Computed values

r2SCAN predicts that PtAg2Cu3 (P-6m2, #187) has a lowest q = 0 optical phonon frequency ν_opt (minus sign if imaginary) of 39.69 cm-1.
PBEsol predicts that Li2ZnSiSe4 (I-4) (on the lattice of Li2CdSiSe4) has a lowest q = 0 optical phonon frequency ν_opt (minus sign if imaginary) of 65.83 cm-1.
HSE06 predicts that Al2Ga2SbAs3 (Pmm2) has a lowest q = 0 optical phonon frequency ν_opt (minus sign if imaginary) of 60.24 cm-1.
HSE06 predicts that wurtzite CdTe has a lowest q = 0 optical phonon frequency ν_opt (minus sign if imaginary) of 27.36 cm-1.
r2SCAN gives BaB2SnO6 (R-3) (-1.5% biaxial strain in the (0001) plane, other dimensions held) a lowest q = 0 optical phonon frequency ν_opt (minus sign if imaginary) of 97.01 cm-1, a mean electronic dielectric constant ε_∞ of 3.054, a long-wavelength index of refraction (isotropic average) of 1.748 and an optical anisotropy Δn (n_e − n_o) of -0.089.
HSE06 gives Be2ZnCdTe4 (Pc, #7) a lowest q = 0 optical phonon frequency ν_opt (minus sign if imaginary) of 44.18 cm-1.
SG4 gives RuB (P-6m2) (+2% biaxial strain in the (10-10) plane) a lowest q = 0 optical phonon frequency ν_opt (minus sign if imaginary) of 524.7 cm-1.
PBEsol predicts that ullmannite-type IrBiTe has a lowest q = 0 optical phonon frequency ν_opt (minus sign if imaginary) of 73.84 cm-1, an orientation-averaged phonon thermal conductivity at room temperature of 12.56 W/m-K and a lattice thermal conductivity (κ_xx + κ_yy + κ_zz)/3 at room temperature with one isotope per element of 12.71 W/m-K.
MACE-MPA-0 (machine-learned potential) predicts that Cs2HgBr3Cl (Cm, #8) has a lowest q = 0 optical phonon frequency ν_opt (minus sign if imaginary) of -30.76 cm-1.
PBEsol predicts that CsLaTe2 (R-3m, #166) has a lowest q = 0 optical phonon frequency ν_opt (minus sign if imaginary) of 51.63 cm-1, a mean electronic dielectric constant ε_∞ of 6.343, an orientation-averaged phonon thermal conductivity at room temperature of 1.660 W/m-K, a lattice contribution to the thermal conductivity normal to the c axis at room temperature of 1.810 W/m-K, a c-axis κ_lat at room temperature of 1.360 W/m-K and a lattice thermal conductivity (κ_xx + κ_yy + κ_zz)/3 at room temperature with one isotope per element of 1.664 W/m-K.
PBEsol+U predicts that delafossite LaCuO2 ((0001) biaxial strain, ε = +2.4%) has a lowest q = 0 optical phonon frequency ν_opt (minus sign if imaginary) of 112.5 cm-1.
PET-MAD-S 1.6 (machine-learned potential) gives Ta2WMo (P4mm, #99) a lowest q = 0 optical phonon frequency ν_opt (minus sign if imaginary) of 108.3 cm-1.
PBEsol predicts that TiMo2RuN4 (P-3m1) has a lowest q = 0 optical phonon frequency ν_opt (minus sign if imaginary) of 64.73 cm-1.
PBEsol gives CoBiTe (Pmn21, #31) a lowest q = 0 optical phonon frequency ν_opt (minus sign if imaginary) of 81.07 cm-1.
PBEsol predicts that AuBC4N4 (P-43m, #215) (remark: doubtful: two programs disagree under PBEsol) has a lowest q = 0 optical phonon frequency ν_opt (minus sign if imaginary) of -44.56 cm-1.
PET-OMat-S (machine-learned potential) gives TaSiCSn (R3m, #160) a lowest q = 0 optical phonon frequency ν_opt (minus sign if imaginary) of 57.34 cm-1.
PET-MAD-S 1.6 (machine-learned potential) predicts that Hg2Zn3S2Te3 (Imm2, #44) (+2% strain along [100], no Poisson relaxation) has a lowest q = 0 optical phonon frequency ν_opt (minus sign if imaginary) of 14.64 cm-1.
GFN1-xTB (tight binding) predicts that Al2Ga2PAs3 (Pmm2) has a lowest q = 0 optical phonon frequency ν_opt (minus sign if imaginary) of 55.47 cm-1.
r2SCAN gives Hg2Cd3S2Te3 (Imm2, #44) (in the Hg2Zn3S2Te3 lattice) a lowest q = 0 optical phonon frequency ν_opt (minus sign if imaginary) of -29.05 cm-1.
r²SCAN+rVV10 predicts that Ge2S3 (R-3, #148) (+2% strain along [0001], no Poisson relaxation) has a lowest q = 0 optical phonon frequency ν_opt (minus sign if imaginary) of 88.22 cm-1.
HSE06 gives NiAgIn4 (P4/mmm, #123) a lowest q = 0 optical phonon frequency ν_opt (minus sign if imaginary) of 70.57 cm-1.
PBEsol gives Si7C (Pmm2, #25) (+2.4% uniaxial deformation along [010]) a lowest q = 0 optical phonon frequency ν_opt (minus sign if imaginary) of 126.5 cm-1.
PBEsol gives MgZnSe2 (P-4m2, #115) (under 2 GPa) a lowest q = 0 optical phonon frequency ν_opt (minus sign if imaginary) of 65.84 cm-1, an orientation-averaged phonon thermal conductivity at room temperature of 11.07 W/m-K, a lattice contribution to the thermal conductivity normal to the c axis at room temperature of 11.94 W/m-K, a c-axis κ_lat at room temperature of 9.344 W/m-K and a lattice thermal conductivity (κ_xx + κ_yy + κ_zz)/3 at room temperature with one isotope per element of 11.52 W/m-K.
PBEsol gives Rb2Zn2OSe2 (C2/m, #12) (+2% strain along [100], no Poisson relaxation) a lowest q = 0 optical phonon frequency ν_opt (minus sign if imaginary) of 65.77 cm-1, a mean electronic dielectric constant ε_∞ of 4.906 and a long-wavelength index of refraction (isotropic average) of 2.215.
r²SCAN+D3(BJ)-ATM gives KP3 (I4/mcm) a lowest q = 0 optical phonon frequency ν_opt (minus sign if imaginary) of 21.27 cm-1, a mean electronic dielectric constant ε_∞ of 5.475 and a long-wavelength index of refraction (isotropic average) of 2.340.
r2SCAN predicts that TlScTe2 (R3m, #160) has a lowest q = 0 optical phonon frequency ν_opt (minus sign if imaginary) of 43.80 cm-1.
PBEsol gives ScNbP2 (R-3m, #166) (in the ScZrP2 lattice) a lowest q = 0 optical phonon frequency ν_opt (minus sign if imaginary) of 136.1 cm-1.
SOGGA gives InGa2AlAs4 (Pmm2, #25) a lowest q = 0 optical phonon frequency ν_opt (minus sign if imaginary) of 48.96 cm-1.
rVV10 predicts that MgTiAuCu (F-43m, #216) has a lowest q = 0 optical phonon frequency ν_opt (minus sign if imaginary) of 96.46 cm-1.
PBEsol predicts that NbZnPt2 (P4/mmm, #123) has a lowest q = 0 optical phonon frequency ν_opt (minus sign if imaginary) of 52.98 cm-1.
PBEsol gives HfTaNbC3 (Imm2) a lowest q = 0 optical phonon frequency ν_opt (minus sign if imaginary) of 141.7 cm-1.
HISS gives HfTiSi (P4/nmm, #129) (+2.4% strain along [110], no Poisson relaxation) a lowest q = 0 optical phonon frequency ν_opt (minus sign if imaginary) of 105.8 cm-1.